Mg2PtAu6 in C2/m was studied in r2SCAN meta-GGA, where its shortest Mg–Pt distance equals 2.78 angstrom, its NN Au–Au separation equals 2.79 angstrom and its shortest Mg–Au distance equals 2.79 angstrom.